Calculated properties

Formula & Space group & Method & net magnetization [Bohr magnetons per atom] \\
\hline
Ni13Pd4PtIn6N4 & P4/mmm & r²SCAN & 0.00 \\
KLa12Sn2VO24 & R3 & r²SCAN & 0.00 \\